DFT results

Formula, Symmetry, Case, Method, Remark, Result
zincblende Ge₀.₅Si₀.₅, F4̄3m, "Cu in an interstitial position (Cuᵢ), ordered cell, defect charge +1, defect density 1e20 cm⁻³, scattering by free carriers not included", HSE06 (partly with r²SCAN force constants) + T-matrix and Boltzmann transport, "the same calculation in r2SCAN missed its lab check on dopants that give free carriers; the real, disordered material conducts heat much less well", lattice thermal conductivity at 300 K (free paths limited by boundaries to 20 nm) 8.38 W/(m K); lattice thermal conductivity at 300 K (free paths limited by boundaries to 100 nm) 17.6 W/(m K); lattice thermal conductivity at 300 K (free paths limited by boundaries to 1000 nm) 30.1 W/(m K)
monoclinic hafnium oxide, -, "vacancy on the O sublattice, 1×10²⁰ defects per cm³ of charge +2 on 3-coordinated O sites, excluding scattering by free carriers, axes a, b, c in order of increasing length", HSE06 (partly with r²SCAN force constants) + T-matrix and Boltzmann transport, the same calculation in r2SCAN missed its lab check on dopants that give free carriers; the defect's scattering is probably a little low; the host's anharmonic force constants fit less well than usual; a lower structure may have been missed; this charge state may not be the stable one, lattice thermal conductivity at 300 K (along a) 11.0 W/(m K); lattice thermal conductivity at 300 K (along b) 11.6 W/(m K); lattice thermal conductivity at 300 K (perpendicular to a and b) 9.53 W/(m K)
indium gallium zinc oxide, R3m, "substitutional Cr on the Zn site (Cr_{Zn}), modeled as ordered, net defect charge +2 e, 2S = 2, defects at 1 × 10²⁶ m⁻³, scattering by free carriers omitted", HSE06 (partly with r²SCAN force constants) + T-matrix and Boltzmann transport, "the same calculation in r2SCAN missed its lab check on dopants that give free carriers; the defect's scattering is probably a little low; leaves out scattering by the defect's spin or reorientation; the real, disordered material conducts heat much less well", lattice thermal conductivity at 300 K (perpendicular to c) 23.5 W/(m K); lattice thermal conductivity at 300 K (along c) 16.7 W/(m K)
3C-SiC, F-43m, "Sr on Si's site, charge +2, 2 unpaired electrons, no free-carrier scattering", HSE06 (partly with r²SCAN force constants) + T-matrix and Boltzmann transport, "the same calculation in r2SCAN missed its lab check on dopants that give free carriers; the defect's scattering is probably a little low; leaves out scattering by the defect's spin or reorientation; may not be converged in the phonon mesh; rough, as it's largely extrapolated to long waves; from a small supercell, whose images affect the defect strongly", lattice thermal conductivity at 300 K (1e21 defects/cm³) 50.1 W/(m K)
wurtzite indium nitride, -, "substitutional Ge on the In site (Ge_{In}), defects of charge +1 at 1 × 10²⁰ cm⁻³, no scattering by free electrons or holes", PBEsol (partly with r²SCAN force constants) + T-matrix and Boltzmann transport, the same calculation in r2SCAN missed its lab check on dopants that give free carriers; the defect's scattering is probably a little low; the host's gap nearly or wholly closes in this functional, lattice thermal conductivity at 300 K (perpendicular to c) 66.0 W/(m K); lattice thermal conductivity at 300 K (along c) 69.6 W/(m K)
zinc-blende InP, F-43m, "Sb on In's site, charge +1, 1 unpaired electron, no free-carrier scattering, 1e20 defects/cm³", r²SCAN + T-matrix and Boltzmann transport, this method missed its lab check on dopants that give free carriers; the defect's scattering is probably a little low; leaves out scattering by the defect's spin or reorientation, lattice thermal conductivity at 300 K (with only the defect's force-constant change) 20.5 W/(m K)
wurtzite aluminum nitride, P6₃mc, "substitutional Cl on the N site (Cl_{N}), charge state 0, optimized geometry with off-center Cl, 1E20 defects/cc, directional average", HSE06 (partly with r²SCAN force constants) + T-matrix and Boltzmann transport, the same calculation in r2SCAN missed its lab check; the change in the bonds probably reaches beyond the atoms calculated, lattice thermal conductivity at 300 K (free paths limited by boundaries to 20 nm) 24.5 W/(m K); lattice thermal conductivity at 300 K (free paths limited by boundaries to 100 nm) 44.0 W/(m K); lattice thermal conductivity at 300 K (free paths limited by boundaries to 1000 nm) 61.1 W/(m K)
zinc-blende AlP, F-43m, "Ti on Al's site, charge +1, no free-carrier scattering", HSE06 (partly with r²SCAN force constants) + T-matrix and Boltzmann transport, the same calculation in r2SCAN missed its lab check on dopants that give free carriers; the defect's scattering is probably a little low, lattice thermal conductivity at 300 K (1e17 defects/cm³) 105 W/(m K); lattice thermal conductivity at 300 K (1e18 defects/cm³) 104 W/(m K); lattice thermal conductivity at 300 K (1e19 defects/cm³) 95.2 W/(m K); lattice thermal conductivity at 300 K (1e20 defects/cm³) 59.7 W/(m K); lattice thermal conductivity at 300 K (1e21 defects/cm³) 23.1 W/(m K)